DFT results

* Mn$_{4}$GaC$_{2}$As [P-6m2]: PET-OMat-S (machine-learned potential) enthalpy of formation -0.14 eV per atom